Computed values

Calculations on hexagonal YPt2Al3 (space group P6/mmm) with MACE-MPA-0 (machine-learned potential) yield a K0 of 140 GPa.

Calculations on Cu2MgTiS2Se2 (space group Fmm2) with r2SCANh yield a calculated minimum direct band gap of 1.599 eV.

With HSE, we obtain for orthorhombic Ge3SiO8 (space group Cmmm) a calculated minimum direct band gap of 4.471 eV.

Calculations on tetragonal Ti4S5 (space group I4/m) with DFT-LDA yield a near-Fermi-level density of states (DOS, window half-width ≈ 0.2 eV) of 0.660 states/eV per atom.

With SevenNet-0 (machine-learned potential), we obtain for tetragonal Ba2CuAuO4 (space group P4/mmm) a polycrystalline shear modulus in the Voigt-Reuss-Hill approximation of 27.43 GPa, a VRH Young's modulus of 72.50 GPa, an elastic modulus C11 of 128.2 GPa, an elastic modulus C12 of 45.15 GPa, an elastic modulus C13 of 37.39 GPa and an elastic modulus C33 of 114.5 GPa.

Calculations on rhombohedral AgSn2Sb (space group R-3m) with GGA-PBEsol yield a ρ × λ (directional average) of 10.82 10⁻¹⁶ Ω m², a product of resistivity and electron mean free path in the ab plane of 11.65 10⁻¹⁶ Ω m², a ρ × λ parallel to the c axis of 9.475 10⁻¹⁶ Ω m², a VRH Poisson's ratio of 0.371, an isotropic aggregate VP of 3.346 km s⁻¹ and an isotropic aggregate VS of 1.515 km s⁻¹.

With r2SCAN+rVV10, we obtain for LaSi3Ge2 (space group Imm2) a volume per atom of 19.5 Å³/atom.

Calculations on Pb3CdSe4 (space group R-3m) with GGA-PBEsol yield a lowest optical phonon frequency at Γ (imaginary shown as negative) of 41.04 cm-1, an isotropic average of the lattice thermal conductivity tensor at 300 K of 1.077 W/m-K, a lattice contribution to the thermal conductivity normal to the c axis at 300 K of 1.015 W/m-K, a c-axis κ_lat at 300 K of 1.199 W/m-K and an orientation-averaged phonon thermal conductivity at 300 K for isotopically pure material of 1.079 W/m-K.

Calculations on trigonal B3P2Sb (space group P3m1) with GGA-PBEsol yield a volume per atom of 13.6 Å³/atom.

Calculations on orthorhombic Hg3Ag (space group Cmmm) with GGA-PBEsol yield a volume per atom of 21.0 Å³/atom.

With GGA-PBEsol, we obtain for cubic FrRbLuInI6 (space group F-43m) a harmonic average of the effective mass of holes over crystal directions of 0.451 m₀ and a highest zone-center phonon frequency of the computed cell of 128.8 cm-1.

Calculations on orthorhombic MnCoB (space group Ima2) with GGA-PBEsol yield a volume per atom of 8.6 Å³/atom.